Computed values

| formula | space group | system | theory | remark | result |
|---|---|---|---|---|---|
| indium monophosphide | - | substitutional Ga impurity at the P site, total magnetic moment 0 μB for q = +4 and 1 μB for q = +3, metastable configuration at q = +3 | r2SCAN | it has rearranged away from the named sites; one charge is never the lowest (negative U); such values missed their lab check | relaxation energy in charge state +4, from the equilibrium geometry of charge state +3 0.31 eV; Huang–Rhys factor S for relaxation in charge state +4 from the geometry of charge state +3 31; effective vibrational quantum ħΩ at charge +4 along the generalized coordinate Q between charge states +4 and +3 9 meV; relaxation energy in charge state +3, from the equilibrium geometry of charge state +4 0.19 eV; Huang–Rhys factor S for relaxation in charge state +3 from the geometry of charge state +4 19; effective vibrational quantum ħΩ at charge +3 along the generalized coordinate Q between charge states +4 and +3 9 meV |
| indium gallium zinc oxide | P2/m, No. 10 | Ga self-interstitial, cation-ordered structure, total magnetic moment 1 μB for q = +2 and 0 μB for q = +1, metastable configuration at q = +1 | HISS | one charge is never the lowest (negative U); the same atoms are lower as another defect; such values missed their lab check | relaxation energy in charge state +2, from the equilibrium geometry of charge state +1 1.14 eV; Huang–Rhys factor S for relaxation in charge state +2 from the geometry of charge state +1 23; effective vibrational quantum ħΩ at charge +2 along the generalized coordinate Q between charge states +2 and +1 45 meV; relaxation energy in charge state +1, from the equilibrium geometry of charge state +2 0.85 eV; Huang–Rhys factor S for relaxation in charge state +1 from the geometry of charge state +2 18; effective vibrational quantum ħΩ at charge +1 along the generalized coordinate Q between charge states +2 and +1 42 meV |